Calculated properties

r2SCAN predicts that Li3Sc3Nb2C4 (R-3m) has a heat of formation of -0.5 eV per atom.
PBE gives WNiB (Pnma) a volumetric mass density of 13.45 g/cm3, an energy of cohesion of 6.83 eV per atom and an electronic density of states at the Fermi level N(EF) of 0.59 per eV per atom.
r2SCAN gives Mn5FeSi2 (P-4m2) a max. atomic moment of 3.08 μB, a magnetic polarization J of 0.38 T and a spin polarization ratio at the Fermi energy (absolute value) of 99 %.
PBE predicts that MgNb2O4 (Pnnm) has a volume of 11 Å³/atom.